Crystal & Case & Theory & Remark & Mean initial-state O 1s binding-energy shift (of the 6 bonded to 2 In, 1 Ga and 1 Zn, relative to the mean of all) [eV] & Mean initial-state O 1s binding-energy shift (of the 3 bonded to 2 In and 1 Zn, relative to the mean of all) [eV] & Mean initial-state O 1s binding-energy shift (of the 4 bonded to 2 In and 2 Zn, relative to the mean of all) [eV] & Mean initial-state O 1s binding-energy shift (of the 7 bonded to 3 In and 1 Ga, relative to the mean of all) [eV] & Mean initial-state O 1s binding-energy shift (of the 5 bonded to 3 In and 1 Zn, relative to the mean of all) [eV] & Mean initial-state O 1s binding-energy shift (of the 4 bonded to 1 In and 2 Ga, relative to the mean of all) [eV] \\
\hline
amorphous InGaZnO$_{4}$ & 96 O atoms, quenched, defect-free, sample ID 5 & r2SCAN meta-GGA & not checked against measurements; a learned potential made the glass & 0.03 & -0.19 & -0.07 & 0.12 & -0.02 & 0.00 \\